## α-cristobalite SiO2(101) with a single-silanol surface concentration of 4.9 × 10¹⁴ cm⁻², reaction O-GaEt2* + N2H4 → O-GaEt(NHNH2)* + C2H6 (co-reactant's ligand exchange; following O-H* + GaEt3 → O-GaEt2* + C2H6; the grafted Ga is bonded to one O and one OH of the surface), 1.63 nm² cell
r²SCAN+rVV10 results
remark: this method missed its lab check on barriers
E(TS) − E(adsorbed reactants): 1.14 eV
transition state energy E_TS referenced to the non-interacting reactants: -0.04 eV
transition-state energy relative to the adsorbed products: 0.94 eV

## otherwise H-terminated Ge(110), reaction Si2Cl6(g) → Si2Cl5* + Cl* (dissociative adsorption) at two bonded surface atoms (bare Ge and bare Ge), 1.36 nm² cell
HSE06-D3(BJ)//r²SCAN+rVV10 results
remark: r2SCAN+rVV10 missed its lab check on barriers
surface reaction barrier from the adsorbed reactant, E_act: 0.53 eV
relative energy of the transition state (zero = separated reactants): -0.13 eV
backward reaction barrier: 1.66 eV
overall activation energy, largest rise from any state to a later one: 0.53 eV